MnPd3B2C2 in P-6m2 by DFT-LDA -> formation energy 0.4 eV per atom
ordered PbSe₀.₂Te₀.₈ in I4/mmm, #139 by PET-OMAD-S (machine-learned potential) -> formation energy -0.4 eV per atom
TaVSe5 in Cmmm by LAK (remark: doubtful: it includes the strain energy of another functional's geometry) -> formation energy -0.2 eV per atom
TaSi₅C₆ in P3m1, #156 by RPBE (remark: doubtful: it includes the strain energy of another functional's geometry) -> formation energy -0.1 eV per atom
Cd₃InAlO₆ in R3m, #160 by DFT (PBE) (remark: doubtful: it includes the strain energy of another functional's geometry) -> formation energy -1.5 eV per atom
ZrSSe in P3m1 by DFT-LDA -> formation energy -1.5 eV per atom
BaPbTi₂O₆ in Amm2, #38 by DFT (PBEsol) -> formation energy -2.8 eV per atom
CsLaTi₂O₆ in P4/mmm, #123 by PW91 (remark: doubtful: it includes the strain energy of another functional's geometry) -> formation energy -2.9 eV per atom
CuAlSSe in R3m, #160 by PET-MAD-S 1.6 (machine-learned potential) -> formation energy -0.8 eV per atom
Ti₂Nb₂CN₃ in Pmmm, #47 by DFT (PBEsol) -> formation energy -1.4 eV per atom
tetragonal GeS₂ in I4̄2d, #122 by DFT (PBE) -> formation energy -0.3 eV per atom; vs experiment: GeS2 (phase not stated): formation enthalpy -125.4 kJ/mol, or -0.4332 eV/atom (298 K)
Ag₂CoBi in Fm3̄m, #225 by DFT (PBE) -> formation energy 0.5 eV per atom